{"formula": "TiGeO3", "sg": "R-3, no. 148", "xc": "HSE06 hybrid DFT", "calculated direct band gap [eV]": 2.40, "calculated energy gap including spin-orbit interaction [eV]": 1.91}
{"formula": "Bi2O3", "sg": "R-3c", "xc": "r2SCAN meta-GGA", "calculated direct band gap [eV]": 3.09, "lab value": "Bi2O3 (β, tetragonal, P-421c): band gap = 2.58 eV"}
{"formula": "CdMn3Ti2O8", "sg": "Imm2", "xc": "HSE06 hybrid DFT", "calculated direct band gap [eV]": 2.14, "mass density [g/cm3]": 4.97, "energy relative to competing phases [meV atom⁻¹]": 35}
{"formula": "Ba2(VO)3(PF6)F12", "sg": "R32", "xc": "HSE06 hybrid DFT", "calculated direct band gap [eV]": 5.74, "mass density [g/cm3]": 1.52, "energy relative to competing phases [meV atom⁻¹]": 44}